DFT (PBEsol) predicts that P42/nmc-phase HfO2 whose cation sites are 18.8% Ho and whose O sites are 4.69% vacant, the vacancies compensating the dopant (σ = 0, single SQS configuration, Hf26Ho6O61) (remark: not checked against measurements; the tetragonal cell is distorted, and is tetragonal only on average; nearer to cubic than to tetragonal; 4f levels left out) has a computed band gap (counting any defect levels) of 4.14 eV.
r2SCAN+rVV10 gives the reaction O-H* + O-Ni(acac)* → (O)2Ni* + Hacac (later ligand exchange; following O-H* + Ni(acac)2 → O-Ni(acac)* + Hacac; the grafted Ni is bonded to one O, one OH and one Si of the surface) on a-SiO2 with 4.1 OH/nm² (surface supercell of 1.45 nm²) (remark: a second program differs on some of this step's energies; a structure isn't fully relaxed; its electronic state is in doubt; one patch of a glass that a learned potential made) a ΔZPE of reaction (to separated products) of -0.04 eV.